Simulation summary

crystal & symmetry & case & functional & remark & effective mass of electrons [m_0] \\
\hline
InSbSeTe2 & - & free-standing 2D crystal, +6% biaxial strain in its plane & revPBE & - & 0.16 \\
gallium aluminum indium oxide (GaAl2InO6) & R3, rhombohedral & +2.25% shear strain between [1-100] and [0001] & DFT-PBEsol & doubtful: the differences between the cells may be largely numerical noise or rounding & 0.29 \\